First-principles data

stillwellite-type BGeO5Pr in P3_1 by r2SCAN → highest polar LO phonon frequency 1110 1/cm
Bi6HfO16P2 in C2 by r2SCAN → highest polar LO phonon frequency 1166 1/cm
FeRhNbO6 in P42nm by PBEsol+U → highest polar LO phonon frequency 763 1/cm
BiN2F5 in Immm by r²SCAN and r²SCAN+rVV10 → highest polar LO phonon frequency 625 1/cm
F6IrSr in Fm-3m by r²SCAN and HSE06 (remark: has imaginary modes) → highest polar LO phonon frequency 644 1/cm
ErCrO4 in I4122 by r²SCAN+U and HSE06 → highest polar LO phonon frequency 951 1/cm
NH4BAsO4F in Cc by r²SCAN and r²SCAN+rVV10 → highest polar LO phonon frequency 3496 1/cm
KNO3 in R3m by r2SCAN → highest polar LO phonon frequency 1465 1/cm
Ca2ZnF6 in P21/c by r2SCAN → highest polar LO phonon frequency 502 1/cm
CaN2Sn2 in R-3m by r²SCAN and r²SCAN+rVV10 → highest polar LO phonon frequency 573 1/cm
La(H2PO2)3·H2O in P-1 by r²SCAN and r²SCAN+rVV10 → highest polar LO phonon frequency 3535 1/cm
CaN4Sr2W in Pmn2_1 by r2SCAN → highest polar LO phonon frequency 891 1/cm
As2CuF12 in P-1 by r²SCAN+rVV10 and HSE06 → highest polar LO phonon frequency 792 1/cm
LiLaO2 in P21/c by r2SCAN → highest polar LO phonon frequency 652 1/cm
Ag2CdSSiTe3 in Cm by r²SCAN and r²SCAN+rVV10 → highest polar LO phonon frequency 481 1/cm
As2H3LiO7 in C2/m by r2SCAN → highest polar LO phonon frequency 3580 1/cm
CuEuS3Tm in Cmcm by PBEsol+U → highest polar LO phonon frequency 298 1/cm
AlSe in P6_3/mmc by r²SCAN and r²SCAN+rVV10 → highest polar LO phonon frequency 349 1/cm
Br4GaLi in P2_1/c by r²SCAN and r²SCAN+rVV10 → highest polar LO phonon frequency 313 1/cm
CaK4O12U3 in Im-3m by r2SCAN (remark: has imaginary modes) → highest polar LO phonon frequency 755 1/cm
Pd2ZrO6 in P-31m by r2SCAN → highest polar LO phonon frequency 695 1/cm
N2PtSr2 in I4/mmm by r²SCAN and HSE06 → highest polar LO phonon frequency 734 1/cm
BaNdFe2O5 in Pmma by r²SCAN+U and PBEsol+U → highest polar LO phonon frequency 686 1/cm
CaCuS2ScSe in Cmcm by r2SCAN → highest polar LO phonon frequency 346 1/cm